First-principles data

MgBr2 (top)/SnSe2 (bottom) bilayer with antiparallel alignment and AbC BaC stacking, stacking order: bottom → top, anions: uppercase, in-plane lattices: strained to match / r2SCAN+rVV10 (remark: not checked against measurements) / VBM with respect to the top-side vacuum level (at 0.25 of the way from Γ to M) -6.234 eV / layer 1 contribution to the VBM (layers counted from the bottom) 100 % / layer 2 contribution to the VBM (layers counted from the bottom) 0.00 % / M-point conduction-band minimum (CBM) measured from the upper-surface vacuum level -5.144 eV / layer 1 contribution to the CBM (layers counted from the bottom) 99 % / layer 2 contribution to the CBM (layers counted from the bottom) 1 %
ZnEt2 adsorbed on fluorinated hexagonal La2O3(0001), with 15.0 F per nm², coverage 0.83 × 10¹⁴ cm⁻², molecular state / r2SCAN+rVV10 (remark: one of several forms of this termination; the surface is metastable, as it has a lower form) / length of the shortest adsorbate-to-surface C-La bond 3.08 Å / length of the shortest adsorbate-to-surface H-La bond 2.62 Å / maximum adsorption-induced Zn–C bond length change 0.034 Å
bare Co(0001) facet, reaction SiCl4 → SiCl3* + Cl* (dissociative adsorption), 0.84 nm² slab cell / r2SCAN+rVV10 (remark: not checked against measurements) / ΔE_ads before reaction (negative if bound) -0.54 eV / energy of reaction from isolated reactants to product, at the best site identified -2.43 eV
reaction Sc(cyclo[CCHCHCHCH])Cp2* → ScCp2* + cyclo[CCHCHCHCH]* on Sc/Si-terminated ScSi(010) (axes c < a < b) / harmonic transition-state theory on optB88-vdW//rev-vdW-DF2 (remark: the same calculation in rev-vdW-DF2 missed its lab check on barriers; an adsorbate's ring lies on the surface, and has nearly left its metal; the saddle has no imaginary mode on a rigid slab; the barrier may be too low, as DFT didn't follow the whole path) / log₁₀ of the forward rate constant kf (s⁻¹) at 200 °C 3.2 / log₁₀ of the forward rate constant kf (s⁻¹) at 300 °C 4.9 / log₁₀ of the forward rate constant kf (s⁻¹) at 400 °C 6.2
MgZnSe2 (P-4m2, no. 115), Au_Mg defect, ordered phase of the alloy / r2SCAN+rVV10 with HSE06 band edges + a polaron self-interaction correction (remark: spin-orbit coupling matters here, and is left out; less sure for a partly filled d or f shell; the host's gap may be too narrow; this method missed its lab check) / (0/-1) charge transition level above the VBM 1.44 eV / (0/-1) charge transition level below the CBM 1.50 eV
O-precovered Ir(111) (9.7 O per nm²) with adsorbed CH3, simulation cell of 1.03 nm² in the surface plane / rev-vdW-DF2 (remark: the layer rearranges into a higher form than its reference, and a lower one may exist; the search may have missed a lower arrangement of the layer) / q_Bader(ads) -0.03 e / Δφ on adsorption -0.17 eV / maximum harmonic vibrational wavenumber of the adsorbate 3046 cm⁻¹
HfO2, O primary knock-on atom (PKA), monoclinic baddeleyite, a < b < c, β = 99°, PKA coordinated by 4 Hf, 192-atom supercell at 0 K, recoil direction about 3° from [100] and 61° from the direction to a bonded neighbor, impact parameter 1.1 Å to the O atom 2.8 Å ahead, single trajectory at a PKA energy of 42.8 eV / r2SCAN molecular dynamics / recoil atom kinetic energy after 314.52 fs 0.02 eV / recoil atom kinetic energy after 468.27 fs 0.09 eV
alpha-As2Se3, Sb_As defect, occupying 4e with 3 Se neighbours at an average 2.43 Å / DD-RSH-CAM / sole stable charge state 0.00 e
WC (P-6m2), free-standing 1.28 nm thick (0001) film, 9 atomic layers, both faces W-terminated, with 6.8 F atoms/nm² adsorbed in an ordered layer on the top face, 300 K, current along [11-20] / r²SCAN (remark: not checked against measurements) / width-normalised Sharvin conductance GSh/W 5.52 G₀/nm / ballistic electrical conductance divided by cross-section area 0.334 ×10¹⁵ S/m² / ratio of ballistic conductance per cross-sectional area to that of the bulk 1.26 / conductivity relative to bulk at the same constant relaxation time 1.08 / ballistic conductance relative to the clean film along the same crystal direction 0.848
the reaction HCOOH* → CHOH* + O* on Ru(0001) precovered with 1.9 (Cp) per nm², 1.59 nm² cell / harmonic transition-state theory on r2SCAN+rVV10//rev-vdW-DF2 (remark: the same calculation in rev-vdW-DF2 missed its lab check on clean surfaces' barriers; any barrier to entering the layer is left out) / log10 of the reactive sticking probability at 300 °C, assuming no blocking by the layer -2.6
hydroxylated α-Al2O3(0001), with 15.3 bridging OH per nm², reaction O-H* + SbCl3 → O-SbCl2* + HCl (first ligand exchange), 1.37 nm² cell / transition-state theory on RPBE//r2SCAN+rVV10 (remark: r2SCAN+rVV10 missed its lab check on barriers; a higher saddle may lie on the way) / log rate (base 10, s⁻¹ per free site) with the gas at 1 Torr as the initial state, at 100 °C -13.2 / log rate (base 10, s⁻¹ per free site) with the gas at 1 Torr as the initial state, at 200 °C -10.2 / log rate (base 10, s⁻¹ per free site) with the gas at 1 Torr as the initial state, at 300 °C -8.2 / log rate (base 10, s⁻¹ per free site) with the gas at 1 Torr as the initial state, at 400 °C -6.8
the aqueous cleavage of the Si-Si bond of Si(OH)3-Si(SiH3)2GeH3 (a cluster model of SiGe) by water, 3 further explicit waters, in pure water, associative path / LC-ωPBE-D3(BJ)/SMD//B3LYP-D4 (remark: this method missed its lab check) / G(reactant complex) − G(separated reactants) at 25 °C 7.0 kJ mol⁻¹ / activation free energy from the separated reactants to the first transition state (Si–O bond formation) at 25 °C 60.6 kJ mol⁻¹ / Gibbs free energy of the first intermediate (adduct) relative to the separated reactants at 25 °C 49.9 kJ mol⁻¹ / Gibbs free energy ΔG at 25 °C of the second transition state, in which the Si–Si bond breaks, referenced to infinitely separated reactants 86.9 kJ mol⁻¹ / Gibbs free energy of the second intermediate (bond cleaved, new group on the central atom) relative to the separated reactants at 25 °C 69.7 kJ mol⁻¹ / ΔG‡ for H transfer via TS3 measured from the separated reactants at 25 °C 80.7 kJ mol⁻¹